DFT results

Within r²SCAN+rVV10, Pr₂K₄Se₃S₄ (space group P2, monoclinic) is found to have a crystal density of 3.57 g/cm^3 and a ΔE vs. competing phases of 23 meV atom⁻¹. V₃HfMg₉O₁₄ (space group Pm, monoclinic) was studied in r²SCAN+U, where its crystal density equals 4.78 g/cm^3 and its ΔE vs. competing phases equals 38 meV atom⁻¹. Within r²SCAN, Au₅Si₃ (space group Pnc2, orthorhombic) is found to have a crystal density of 12.09 g/cm^3, a ΔE vs. competing phases of 36 meV atom⁻¹, a cohesive energy per atom of 3.85 eV/atom and a Fermi-level density of states of 0.28 per eV per atom. BeCo₃Si₄ (space group I4̄m2, tetragonal) was studied in PBEsol, where its crystal density equals 5.37 g/cm^3, its ΔE vs. competing phases equals 35 meV atom⁻¹ and its Fermi-level density of states equals 0.44 per eV per atom. In the lab, WPbO4 (tetragonal, I41/a) shows a density of 8.28 g/cm³. Within r²SCAN, WPbO₄-III is found to have a crystal density of 8.93 g/cm^3, a ΔE vs. competing phases of 23 meV atom⁻¹ and a cohesive energy per atom of 5.75 eV/atom. As measured, IrSbSe (P213) has a density of 11.04 g/cm³ (pyrite type, 298 K, ordered, X-ray density). ullmannite-type IrSbSe (space group P213) was studied in r²SCAN, where its crystal density equals 10.80 g/cm^3, its ΔE vs. competing phases equals -120 meV atom⁻¹ and its cohesive energy per atom equals 4.61 eV/atom. Within r²SCAN, Ba2Hf2Si3O12 (space group P213) is found to have a crystal density of 5.53 g/cm^3, a ΔE vs. competing phases of 13 meV atom⁻¹ and a cohesive energy per atom of 6.81 eV/atom. Ga₄CuNi (space group P4/mmm, tetragonal) was studied in r²SCAN, where its crystal density equals 7.25 g/cm^3, its ΔE vs. competing phases equals 13 meV atom⁻¹, its cohesive energy per atom equals 3.53 eV/atom and its Fermi-level density of states equals 0.31 per eV per atom. Within r²SCAN, Ga₄Pt₅Ta₄ (space group P4̄3m, cubic) is found to have a crystal density of 14.31 g/cm^3, a cohesive energy per atom of 6.04 eV/atom and a Fermi-level density of states of 0.287 per eV per atom. Within r²SCAN, L10 InMg is found to have a crystal density of 5.09 g/cm^3, a ΔE vs. competing phases of -10 meV atom⁻¹, a cohesive energy per atom of 2.19 eV/atom and a Fermi-level density of states of 0.36 per eV per atom. AlZr₅Ge₂N (space group Cmcm, orthorhombic) was studied in r²SCAN, where its crystal density equals 6.67 g/cm^3, its ΔE vs. competing phases equals 25 meV atom⁻¹, its cohesive energy per atom equals 6.01 eV/atom and its Fermi-level density of states equals 0.65 per eV per atom. Mo₃N₂ (space group P6₃/mmc, hexagonal) was studied in r²SCAN, where its crystal density equals 9.38 g/cm^3, its cohesive energy per atom equals 5.73 eV/atom and its Fermi-level density of states equals 0.481 per eV per atom. Ir₁₅PtBi₁₂Sb₅S₁₅ (space group R3, rhombohedral) was studied in r²SCAN+rVV10, where its crystal density equals 11.82 g/cm^3, its ΔE vs. competing phases equals 32 meV atom⁻¹ and its cohesive energy per atom equals 4.79 eV/atom. Within r²SCAN, ordered Hf₀.₅Ti₁.₅WAl (space group Pn3̄m, cubic) is found to have a crystal density of 9.29 g/cm^3, a ΔE vs. competing phases of 91 meV atom⁻¹, a cohesive energy per atom of 5.66 eV/atom and a Fermi-level density of states of 0.60 per eV per atom. Within r²SCAN, V6NiBe (space group Pm-3) is found to have a crystal density of 6.31 g/cm^3, a ΔE vs. competing phases of 28 meV atom⁻¹, a cohesive energy per atom of 4.66 eV/atom and a Fermi-level density of states of 1.35 per eV per atom. Tb4CoFeAlCrO12 (space group P-1) was studied in r²SCAN+rVV10, where its crystal density equals 7.98 g/cm^3 and its ΔE vs. competing phases equals 9 meV atom⁻¹. Within r²SCAN, Al₅CuRe₈ (space group P4/nmm, tetragonal) is found to have a crystal density of 14.34 g/cm^3, a ΔE vs. competing phases of 4 meV atom⁻¹, a cohesive energy per atom of 6.17 eV/atom and a Fermi-level density of states of 0.40 per eV per atom. Within r²SCAN, CoErGe (space group P6̄2m, hexagonal) is found to have a crystal density of 9.39 g/cm^3, a ΔE vs. competing phases of 30 meV atom⁻¹ and a Fermi-level density of states of 0.24 per eV per atom. Within PBEsol, Sc₆Zr₂C₆NH (space group Fm3̄m, cubic) is found to have a crystal density of 4.55 g/cm^3, a ΔE vs. competing phases of 27 meV atom⁻¹ and a Fermi-level density of states of 0.26 per eV per atom. When BeSe (F-43m) is measured, the density is 4.315 g/cm³ (sphalerite). zinc-blende BeSe (space group F4̄3m, cubic) was studied in r²SCAN, where its crystal density equals 4.24 g/cm^3 and its ΔE vs. competing phases equals -941 meV atom⁻¹. Within r²SCAN, ScMnPd2Sb2 (space group P-4m2) is found to have a crystal density of 7.44 g/cm^3, a ΔE vs. competing phases of 27 meV atom⁻¹, a cohesive energy per atom of 4.21 eV/atom and a Fermi-level density of states of 0.25 per eV per atom. Within r²SCAN, NiHf₂As₂ (space group P6₃/mmc, hexagonal) is found to have a crystal density of 11.09 g/cm^3, a ΔE vs. competing phases of 12 meV atom⁻¹, a cohesive energy per atom of 5.63 eV/atom and a Fermi-level density of states of 0.13 per eV per atom. CrMnCuO₄ (space group P4₁22, tetragonal) was studied in r²SCAN+U, where its crystal density equals 5.41 g/cm^3 and its ΔE vs. competing phases equals 14 meV atom⁻¹. Within r²SCAN+rVV10, Sc₇Ag₃O₁₂ (space group P3̄1m, trigonal) is found to have a crystal density of 4.76 g/cm^3, a ΔE vs. competing phases of 87 meV atom⁻¹ and a cohesive energy per atom of 6.40 eV/atom.